Q: What does r²SCAN give for Ba3Ga4O9 (space group P-1, No. 2)?
A: The shear modulus is 27 GPa and the E is 72 GPa.

Task: estimate the r²SCAN+rVV10 result for Pb(HCO2)2 (lead formate) (space group P2_12_12_1, No. 19).
Answer: shear modulus 14 GPa and E 38 GPa

Q: What does r²SCAN give for Co8Ni3 (space group C2/m, No. 12)?
A: The shear modulus is 99 GPa and the E is 257 GPa.

Task: estimate the r²SCAN result for Ta4Co4Si7 (space group I4/mmm).
Answer: shear modulus 142 GPa and E 354 GPa

Task: estimate the r²SCAN+rVV10 result for Ta2Mo (space group I4/mmm, No. 139).
Answer: shear modulus 61 GPa and E 167 GPa

Task: estimate the r²SCAN result for CuAl5Se8 (space group F-43m, No. 216).
Answer: shear modulus 38 GPa and E 97 GPa

Q: What does r²SCAN give for RhAg24Sn7 (space group Imm2)?
A: The shear modulus is 26 GPa and the E is 72 GPa.

Task: estimate the r²SCAN+rVV10 result for KInO2 (space group R-3m).
Answer: shear modulus 57 GPa and E 144 GPa